Calculated properties

Crystal, Case, Theory, Remark, Mo–H bond length [Å], Mo–O bond length [Å], Minimum bond distance r_min(Mo–Mo) [Å], d_max(Mo–Mo) [Å], Bond length between surface Mo and adsorbate S [Å]
"p(2×1)-O/Mo(110) (0.5 ML, threefold hollow)", "surface Mo atom (bonded to H, O and 10 Mo, and to S of the adsorbate; 1.1 Å below the adsorbate-free surface's top heavy atom) beside reacted HexSH (split into C6H13S (on Mo) and H (on Mo)), adsorbed at a surface density of 0.89 × 10¹⁴ per cm²", r2SCAN+rVV10, other products may be lower, 1.85, 2.12, 2.65, 3.25, 2.45